Simulation summary

gaseous TaCl2⁺, triplet, cation of: tantalum dichloride by r²SCAN-D4//ωB97X-D3(BJ) (remark: the singlet is spin-contaminated, so the true gap is probably about twice this) => ΔE_elec(singlet − triplet) 0.18 eV
WC (space group No. 187), self-supporting film (orientation (11-20), thickness 1.75 nm), 12 ML, T = 300 K, I ∥ [1-100] by PBEsol + non-self-consistent spin-orbit coupling on rescaled r²SCAN geometries (remark: not checked against measurements; functionals differ widely on its moments) => G_ball/W 6.12 G₀/nm, specific ballistic conductance Gb/A 0.272 ×10¹⁵ S/m², ballistic conductance per unit area relative to bulk 0.914, electrical conductivity normalized to the bulk value for the same constant relaxation time 0.606
superlattice of alternating (110) layers of rock-salt MgO and CaO, 1 and 1 cation planes in turn, stress-free, space group P4/mmm, pseudocubic axes a ≤ b, single domain at 0 K and fixed strain by r²SCAN+rVV10 with PBEsol's Born charges and ε∞ (remark: not checked against measurements; r2SCAN+rVV10 misses the rise in permittivity seen in real (Be,Mg)O films) => orientationally averaged static dielectric constant 41.6, static k value (out of plane) 36.8, static dielectric tensor component εaa 36.8, εb(0) 36.8, c-axis static dielectric constant 51.3
GaF3(01-12) surface at its five-coordinated site, reaction Ga* + F* + CH4(g) → Ga(CH3)* + HF(g) at a top Ga atom (originally bonded to 5 F), in-plane supercell area: 2.01 nm2 by rev-vdW-DF2//r²SCAN+rVV10 (remark: not checked against measurements; a state may be metastable) => ligand-uptake reaction energy 1.39 eV
CoCl adsorbed on Si-terminated CoSi2(111) precovered with 8.1 Cl per nm², 1.12 nm² cell by RPBE//rev-vdW-DF2 (remark: the same calculation in rev-vdW-DF2 missed its lab check on clean surfaces; the layer rearranges into a higher form than its reference, and a lower one may exist) => formation energy referenced to solid Co and gas-phase HCl and H2 2.22 eV, change in adsorption energy relative to the clean surface (positive = weaker binding) 3.16 eV
methylated amorphous SiO2 as a model for SiOCH, with 2.8 Si–CH3 nm⁻² and 1.4 OH nm⁻², reaction phenol → OPh* + H* (by O-H scission, opening one of the surface's Si-O bonds), 1.45 nm² periodic slab model by r²SCAN+rVV10 (remark: not checked against measurements; one patch of a glass that a learned potential made; the slab may have a lower form) => reaction energy to the adsorbed products, relative to the separated reactants -0.87 eV
otherwise Cl-covered Si(001)-2×1, reaction Br* + H* → HBr(g) (recombinative desorption) at the two atoms of one dimer (Si-Br and Si-H), 2.36 nm² cell by r²SCAN+rVV10 (remark: the saddle may be that of another motion) => TS bond length of the new Br-H bond 1.43 Å, TS bond length of the scissile Si-H bond 3.38 Å, TS bond length of the scissile Si-Br bond 2.68 Å
wurtzite GaN with Y on 41.7% of the cation sites, stress-free, one quasi-random Ga28Y20N48 cell by LDA (remark: not checked against measurements) => piezoelectrically stiffened longitudinal sound velocity along the c axis 6.18 km/s
gaseous (dimethylamino)trimethylsilane (SiMe3(NMe2)), N atom (bonded to 2 C and Si), isolated molecule by PBEsol ΔSCF on r²SCAN+rVV10 geometries => binding energy Eb of the nitrogen 1s level with respect to the vacuum level on a scale anchored to one measured peak 403.89 eV, ΔEB(N 1s) relative to N bound to 3 H in NH3(g) -1.63 eV
amorphous Al2O3 with 7.2 F per nm², surface Al atom (bonded to 4 O and F, and to Cl of the adsorbate; 1.7 Å below the adsorbate-free surface's top heavy atom) beside intact adsorbed ZrCl4, coverage 0.90 per nm² by HSE06 ΔSCF on r²SCAN+rVV10 geometries (remark: its lab check passed, but had no case like this; one small patch, and a learned potential made the glass; the surface is metastable, as it has a lower form; its calibration, in a metal, may not carry over; a bond of the surface opens) => binding energy Eb of the aluminum 2p3/2 level with respect to the vacuum level of the surface without adsorbates (calibrated to one measured line) 81.64 eV
dissociation of adsorbed Hacac into adsorbed acac and H on Mo(321), Hacac: acetylacetone (enol), acac: acetylacetonate by harmonic transition-state theory on rev-vdW-DF2 (remark: this method missed its lab check on barriers) => log10(kf/s⁻¹) at 200 °C 9.4, log10(kf/s⁻¹) at 300 °C 10.1, log10(kf/s⁻¹) at 400 °C 10.5, log10 of the reverse reaction rate per site in s⁻¹ at unit coverages and 300 °C -1.8, log10 of the reaction probability per incident gas molecule at 300 °C 0.0
one Ag atom on free-standing pristine hexagonal bilayer SiO2 by HSE06+rVV10 on r²SCAN+rVV10 geometries (remark: not checked against measurements) => through-plane migration barrier across the sheet from the landing site 0.66 eV, through-sheet diffusion barrier from the deepest site 0.63 eV
RhAl (space group No. 221), Rh randomly substituted for Al, c = 6.1/100 per lattice site, or 12% relative to Al sites only, static ions, directional average by PBEsol + Kubo-Greenwood (remark: not checked against measurements) => electrical resistivity in the T → 0 limit 173 μΩ·cm, ratio of residual resistivity ρ0 to defect content 28 μΩ cm per % of sites
Sn_Ga in free-standing monolayer GaS by r²SCAN+rVV10 => thermodynamically stable charge state with the Fermi level at mid-gap 1 e
gaseous Zn(OAc), name: (acetato)zinc by ωB97M-V//ωB97X-D3(BJ) => zinc 4s content of the orbital vacated by vertical electron removal 68 %, oxygen 2p content of the orbital vacated by vertical electron removal 18 %, share of the vertical-ionization hole orbital not accounted for by the isolated atoms' occupied shells 11 %, root-mean-square (RMS) radius of the orbital from which the electron is removed in vertical ionization 1.8 Å
ordered Si0.5Ge0.5 (space group No. 216), primary Si recoil, PKA bonded to 4 Ge, 144-atom supercell, 0 K, recoil along [0.34 0.92 -1], 49° from the direction to a bonded neighbor, impact parameter 1.0 Å relative to the Si atom 3.8 Å ahead by r²SCAN molecular dynamics (remark: not checked against measurements) => displacement threshold Td for residual damage of any type 10.4 eV, Ed (Frenkel defect, not necessarily of the primary knock-on atom) 10.4 eV
additional N atom in a-Ru50Ta50, in one cell, at the most stable site, with nearby atoms Ta 2.03, Ta 2.07, Ta 2.15, Ta 2.22, Ta 2.22 Å away, without zero-point energy by r²SCAN (remark: not checked against measurements; a learned potential made the glass) => incorporation energy per atom at the most stable site (N2 gas reference) -2.04 eV
lone Mo atom on a substrate-free pristine 1H-WS2 single layer, adsorption configuration, supercell of 81 atoms excluding the adatom by r²SCAN+rVV10 => HOMO energy referenced to vacuum at the atom-bearing face -4.36 eV, lowest unoccupied level relative to vacuum on the atom side -3.96 eV
InGaZnO4 (amorphous), O atom (neighbours Ga at 1.81 Å (which has 4 O), Zn at 1.86 Å (3 O), Zn at 2.03 Å (4 O); 3.14 Å from the defect) at an O vacancy (charge 0; the missing O was bonded to 1 In, 1 Ga and 1 Zn; nearest metals In at 1.6 Å, Ga at 1.7 Å, Zn at 2.2 Å, Zn at 3.0 Å and Ga at 3.6 Å), smeared by 1 eV, energy axis anchored to the peak position measured for ZnO by r²SCAN with half a core hole (remark: not checked against measurements; a learned potential made the glass) => absolute height of the 1st of 3 peaks in the oxygen K-edge absorption spectrum 1.11 Mb, peak absorption cross section at the oxygen K edge (2nd peak out of 3) 0.73 Mb, O K-edge XANES intensity at the top of peak 3 of 3 (as a cross section) 0.52 Mb
LaPd2Si2 (space group No. 139), after r2SCAN structural relaxation by HSE06 + Boltzmann transport with a constant mean free path (remark: not checked against measurements) => transverse orbital magnetoresistance Δρ/ρ at Bλ = 100 T nm (averaged over three axes) 0.73 %, transverse orbital magnetoresistance Δρ/ρ at Bλ = 1000 T nm (averaged over three axes) 19 %, longitudinal orbital MR (three-axis average, field × mean free path = 100 T nm) 0.23 %, longitudinal orbital MR (three-axis average, field × mean free path = 1000 T nm) 9.6 %
a stack of amorphous SiO2 on amorphous InGaZnO4, interface 2 by HISS (remark: one small model of the interface; the same calculation in HSE06 missed its lab check) => valence band discontinuity, Ev of amorphous InGaZnO4 minus Ev of amorphous SiO2 1.32 eV, height of the amorphous SiO2 conduction band edge above that of amorphous InGaZnO4 3.67 eV
gaseous LiF, name: lithium fluoride by binary-encounter-Bethe (BEB) theory on Hartree-Fock orbitals with an ωB97M-V threshold (remark: not checked against measurements) => maximum total electron ionization cross section σ_max 2.99 Å², E(σ_max) for electron-impact ionization 93 eV
wurtzite AlN with Sc on 16.7% of the cation sites, (0001) film at 0% biaxial strain, one quasi-random Al40Sc8N48 cell, uniform polarization reversal through the layered hexagonal structure by r²SCAN => switched charge density along c divided by two (Ps) 123.5 μC/cm²
Si0.5Ge0.5(100)-(2×1), with one H on each dimer atom versus amorphous Al2O3 with 7.2 OH per nm², initial uptake of SiH2Cl2 with no inhibitor, precursor pressure of 10 Pa by transition-state theory on rev-vdW-DF2//r²SCAN+rVV10 (no better than guessing on published processes) (remark: this method missed its lab check on sticking probabilities; first steps on ideal surfaces, not a film's selectivity; one patch of a glass that a learned potential made; the limits are for a further step that takes 1 s or no time; the slab has a lower form; this approach missed its lab check on selectivity; uptake on Al2O3 may be too high) => log10[r_uptake(H-terminated SiGe)/r_uptake(Al2O3)] at 400 °C (lower bound) -12.8, log10[r_uptake(H-terminated SiGe)/r_uptake(Al2O3)] at 500 °C (lower bound) -11.1, log10[r_uptake(H-terminated SiGe)/r_uptake(Al2O3)] at 600 °C (lower bound) -9.7, upper bound of the log10 uptake rate on hydrogen-terminated SiGe relative to Al2O3 at 400 °C -10.4, upper bound of the log10 uptake rate on hydrogen-terminated SiGe relative to Al2O3 at 500 °C -8.9, upper bound of the log10 uptake rate on hydrogen-terminated SiGe relative to Al2O3 at 600 °C -7.8
wurtzite Zn0.67Mg0.33O with Y on 4.17% of the cation sites and compensating vacancies on 2.08% of the cation sites, stress-free, one quasi-random Zn29Mg16Y2O48 cell by HSE06 (remark: not checked against measurements) => static dielectric constant perpendicular to c at fixed strain 7.13, static relative permittivity εr along c at constant strain 9.33
the gas-phase dissociation SiH3(NC4H8) → SiH3 + NC4H8, ligand: pyrrolidino by ωB97M-V//ωB97X-D3(BJ) (remark: not checked against measurements) => bond dissociation energy at 0 K 3.80 eV
the gas-phase dissociative ionization e⁻ + Sc(OH)2 → Sc(OH)⁺ + OH + 2 e⁻ by CCSD(T)//ωB97X-D3(BJ) (remark: not checked against measurements) => 0 K thermochemical limit for the reaction 11.70 eV
the gas-phase dissociative ionization e⁻ + GeH2(py) → GeH2 + pyridine⁺ + 2 e⁻, py: pyridine by r²SCAN-D4//ωB97X-D3(BJ) (remark: not checked against measurements) => 0 K thermochemical limit for the reaction 10.00 eV
bixbyite In2O3 (space group Ia-3), Al on In's site next to Si on In's site, charge +1, on the In site with 6 O at 2.18 Å and the In site with 6 O at 2.13 to 2.23 Å, atom: O with 1 Si at 1.69 Å and 2 In at 2.36 to 2.47 Å, 1.7 Å from the defect by PBEsol ΔSCF on r²SCAN geometries (remark: such values missed their lab check) => O 1s core-level shift (CLS) referenced to the ideal bulk crystal 0.67 eV
wurtzite GaN (space group No. 186), As_N-H_i pair, total spin moment of 1 μB in the 0 charge state and 0 μB in the -1 charge state, with a metastable structure in the 0 charge state by r²SCAN (remark: one charge is never the lowest (negative U); such barriers missed their lab check, and real ones can be far lower) => Eb,n (classical, CC diagram, q = 0 before capture) 0.07 eV, Marcus activation energy for electron capture by the defect in charge state 0 0.19 eV, hole capture barrier Eb (classical, CCD, initial charge state q = -1) 0.72 eV, ΔEb for h⁺ capture (Marcus), initial charge state -1 0.24 eV
loss of H⁺ from the neutral complex [Ir(OH)4(H2O)2] to give [Ir(OH)5(H2O)]⁻ in water by ωB97M-V/SMD//B3LYP-D4 with 12 explicit outer waters (remark: this method missed its lab check; the method's mean absolute error on like measurements is 1.6 log units) => pK_a at 25 °C 6.2, standard molar Gibbs energy of reaction at 25 °C 35.4 kJ mol⁻¹
gas-phase dissociative electron attachment e⁻ + Ru(cod)(CO) → Ru(cod)⁻ + CO, cod: 1,5-cyclooctadiene by B2GP-PLYP-D3(BJ)//ωB97X-D3(BJ) (remark: not checked against measurements) => 0 K thermochemical limit for the reaction 1.81 eV